First-principles data

| formula | case | theory | min. Cu-Rh interatomic distance, d_min [Å] | Bader charge of the Cu solute [e] | grain boundary expansion relative to the clean boundary, measured along the boundary normal [Å] |
|---|---|---|---|---|---|
| Cu solute at the fcc Rh Σ3 (112)[1-10] STGB | substitutional solute on the Rh site, 1.41 atoms nm⁻² | DFT (r2SCAN) | 2.57 | 0.20 | -0.03 |